Simulation summary

Task: estimate the LDA result for HfSi₂C₃ (Pmm2).
Answer: calculated bandgap energy 0.21 eV

Task: estimate the r2SCAN result for YSc3Ag6 (Amm2).
Answer: calculated bandgap energy 0.00 eV

Task: estimate the DD-r²SCANH result for SiSSe (C2/m) ((001) in-plane biaxial strain of -3%).
Answer: calculated bandgap energy 4.21 eV

Q: What does N12-SX give for AsTe₃ (Pmmm) (in the SbTe₃ lattice)?
A: The calculated bandgap energy is 0.00 eV.